Simulation summary

DD-r2SCAN predicts that N replacing O (N<sub>O</sub>) in monoclinic hafnia [No. 14] (on the O site with 3 Hf neighbours at a mean 2.08 Å, net spin 1 μB at charge +2 and 0 μB at charge +1, in a metastable form at charge +1) (remark: it has rearranged away from the named sites; one charge is never the lowest (negative U); the host also self-traps holes; such values missed their lab check) has a vertical emission energy for radiative hole capture at charge state +1 of 0.83 eV and a vertical absorption energy for exciting a valence band electron to the defect at charge +2 of 3.95 eV.